First-principles data

With PBEsol, we obtain for Si: silicon with 2 C and 1 Ni added, and 1 Si removed, structure 03fc64 an energy relative to the initial configuration of 0.72 eV.